First-principles data

compound & space group & case & theory & Seebeck coefficient with 10¹⁹ holes per cm³ at 600 K from the bands alone [μV/K] & conductivity mass with 10¹⁹ holes per cm³ at 600 K [mₑ] & complexity factor with 10¹⁹ holes per cm³ at 600 K & peak power factor with holes at 600 K for 10 fs [μW/(cm K²)] & peak power factor with holes at 600 K for 10 fs along the best axis [μW/(cm K²)] & ratio of the best axis's peak power factor with holes at 600 K to the worst axis's at that doping \\
\hline
BiInSe$_{3}$ & R3m, #160 & temperature: 600, bands: hse06, doping: 19 & Boltzmann transport at a constant relaxation time (r2SCAN's bands fitted to HSE06's, with spin-orbit coupling) & 299 & 0.46 & 1.2 & 18.6 & 29.6 & 3.0 \\
Bi$_{2}$SrTe$_{4}$ & R$\bar{3}$m, #166 & temperature: 600, bands: hse06, doping: 19 & Boltzmann transport at a constant relaxation time (r2SCAN's bands fitted to HSE06's, with spin-orbit coupling) & 328 & 1.01 & 0.8 & 8.1 & 10.7 & 3.8 \\
AsGePZn & I2$_{1}$2$_{1}$2$_{1}$, #24 & temperature: 600, bands: hse06, doping: 19 & Boltzmann transport at a constant relaxation time (r2SCAN's bands fitted to HSE06's, with spin-orbit coupling) & 374 & 0.45 & 2.9 & 33.9 & 35.1 & 1.1 \\
CdCu$_{2}$Se$_{2}$SiTe$_{2}$ & Fmm2, #42 & temperature: 600, bands: hse06, doping: 19 & Boltzmann transport at a constant relaxation time (r2SCAN's bands fitted to HSE06's, with spin-orbit coupling) & 364 & 0.59 & 1.7 & 39.9 & 91.9 & 6.3 \\
N$_{4}$Sr$_{4}$Zr & P$\bar{1}$, #2 & temperature: 600, bands: hse06, doping: 19 & Boltzmann transport at a constant relaxation time (r2SCAN's bands fitted to HSE06's, with spin-orbit coupling) & 507 & 2.95 & 0.8 & 13.3 & 25.7 & 5.8 \\
SbSiTe3 & R-3 & temperature: 600, bands: hse06, doping: 19 & Boltzmann transport at a constant relaxation time (r2SCAN's bands fitted to HSE06's, with spin-orbit coupling) & 367 & 0.54 & 2.0 & 19.2 & 21.7 & 1.5 \\
CdHg$_{2}$Te$_{3}$ & Cc, #9 & temperature: 600, bands: hse06, doping: 19 & Boltzmann transport at a constant relaxation time (r2SCAN's bands fitted to HSE06's, with spin-orbit coupling) & 301 & 0.48 & 1.6 & 13.1 & 13.2 & 1.0 \\
Ga$_{4}$Sb$_{2}$SeSn & I$\bar{4}$, #82 & temperature: 600, bands: hse06, doping: 19 & Boltzmann transport at a constant relaxation time (r2SCAN's bands fitted to HSE06's, with spin-orbit coupling) & 307 & 0.39 & 1.6 & 21.2 & 23.1 & 1.3 \\
kesterite Ag$_{2}$GeS$_{4}$Zn & - & temperature: 600, bands: hse06, doping: 19 & Boltzmann transport at a constant relaxation time (r2SCAN's bands fitted to HSE06's, with spin-orbit coupling) & 542 & 1.48 & 3.4 & 46.0 & 53.4 & 1.7 \\
BiGa$_{2}$S$_{4}$ & P4/nnc, #126 & temperature: 600, bands: hse06, doping: 19 & Boltzmann transport at a constant relaxation time (r2SCAN's bands fitted to HSE06's, with spin-orbit coupling) & 529 & 2.93 & 1.1 & 17.4 & 32.6 & 2.9 \\
AgInSeTe & I2$_{1}$2$_{1}$2$_{1}$, #24 & temperature: 600, bands: hse06, doping: 19 & Boltzmann transport at a constant relaxation time (r2SCAN's bands fitted to HSE06's, with spin-orbit coupling) & 379 & 0.69 & 1.6 & 17.3 & 19.1 & 1.2 \\
SSiTe & P2$_{1}$/c, #14 & temperature: 600, bands: hse06, doping: 19 & Boltzmann transport at a constant relaxation time (r2SCAN's bands fitted to HSE06's, with spin-orbit coupling) & 560 & 4.77 & 0.7 & 14.3 & 19.4 & 2.1 \\
Pb2Sb2Te4S & P-3m1 & temperature: 600, bands: hse06, doping: 19 & Boltzmann transport at a constant relaxation time (r2SCAN's bands fitted to HSE06's, without spin-orbit coupling) & 181 & 0.22 & 0.8 & 6.4 & 19.1 & 1.5 \\
Cu$_{2}$Se$_{3}$Ti & C2/m, #12 & temperature: 600, bands: hse06, doping: 19 & Boltzmann transport at a constant relaxation time (r2SCAN's bands fitted to HSE06's, with spin-orbit coupling) & 408 & 0.73 & 2.1 & 26.3 & 32.6 & 2.1 \\
Ca$_{6}$FNSn$_{2}$ & Fm$\bar{3}$m, #225 & temperature: 600, bands: hse06, doping: 19 & Boltzmann transport at a constant relaxation time (r2SCAN's bands fitted to HSE06's, without spin-orbit coupling) & 320 & 0.16 & 7.4 & 34.0 & 34.0 & 1.0 \\
PdSSe & P2$_{1}$2$_{1}$2$_{1}$, #19 & temperature: 600, bands: hse06, doping: 19 & Boltzmann transport at a constant relaxation time (r2SCAN's bands fitted to HSE06's, with spin-orbit coupling) & 391 & 0.68 & 1.9 & 17.6 & 36.5 & 5.0 \\
BaSSe$_{2}$ & P2$_{1}$, #4 & temperature: 600, bands: hse06, doping: 19 & Boltzmann transport at a constant relaxation time (r2SCAN's bands fitted to HSE06's, with spin-orbit coupling) & 505 & 1.78 & 1.7 & 24.8 & 37.6 & 2.4 \\
Al$_{2}$SeTe$_{2}$ & Cc, #9 & temperature: 600, bands: hse06, doping: 19 & Boltzmann transport at a constant relaxation time (r2SCAN's bands fitted to HSE06's, with spin-orbit coupling) & 404 & 1.08 & 1.1 & 16.7 & 21.2 & 1.7 \\
zinc-blende GeSi & - & temperature: 600, bands: hse06, doping: 19 & Boltzmann transport at a constant relaxation time (r2SCAN's bands fitted to HSE06's, with spin-orbit coupling) & 353 & 0.34 & 3.5 & 33.0 & 33.0 & 1.0 \\
Se$_{2}$Si$_{2}$Te & Cc, #9 & temperature: 600, bands: hse06, doping: 19 & Boltzmann transport at a constant relaxation time (r2SCAN's bands fitted to HSE06's, with spin-orbit coupling) & 452 & 1.19 & 1.7 & 20.5 & 30.7 & 7.1 \\
AlCdSbTe & R3m, #160 & temperature: 600, bands: hse06, doping: 19 & Boltzmann transport at a constant relaxation time (r2SCAN's bands fitted to HSE06's, with spin-orbit coupling) & 309 & 0.45 & 1.3 & 15.9 & 16.7 & 1.2 \\